Calculated properties

r²SCAN on r²SCAN+rVV10 geometries predicts that a vacuum-separated ZrO2 (001) slab containing 6 cation layers and constructed from the monoclinic structure (space group P21/c) (2×1 cell, bare, 2 Lu_Zr + 1 V_O per 54 Å² cell, dopants in the second cation layer) (remark: not checked against measurements; includes a move of the O vacancy to the surface) has a Lu solution energy with bixbyite Lu2O3 as source and monoclinic ZrO2 as sink of 0.116 eV per Lu and a ΔE_vac(doped) − ΔE_vac(undoped) with ΔE_vac taken as dopant-side face minus far face of -1.42 eV.
one-shot HSE06 on r²SCAN+rVV10 orbitals and geometries gives a free-standing (100) film of 6 cation layers cut from polar orthorhombic (Pca21) HfO2 (polar axis c, 1×2 cell, bare, doped with 2 Lu for Hf and 1 O vacancy per 51 Å² cell, dopants in the outermost cation layer) (remark: not checked against measurements; the doped film is only metastable) a Lu solution energy with bixbyite Lu2O3 as source and monoclinic HfO2 as sink of 0.229 eV per Lu.